According to HSE06, the (110) surface of Zn2SnGeP4 (I-4) (ending in ZnSnP2 over P, from the bulk band edges) has a valence band maximum below the vacuum level of 5.56 eV.
According to HSE06, monoclinic Mg<sub>2</sub>NiO<sub>3</sub>(131) (C2/m) (terminated by Mg<sub>2</sub>NiO<sub>3</sub> over Mg<sub>2</sub>NiO<sub>3</sub>, from the bulk band edges) has a valence band maximum below the vacuum level of 5.74 eV.
According to HSE06, monoclinic BaAgAsS<sub>3</sub>(11-1) (C2/m) (terminated by half a plane of S over As, from the bulk band edges) has a valence band maximum below the vacuum level of 6.26 eV.
At the r2SCAN level, the (001) surface of Ga2SiSe (I-42d) (ending in half a plane of Ga over SiSe, from the bulk band edges) shows a valence band maximum below the vacuum level of 5.01 eV.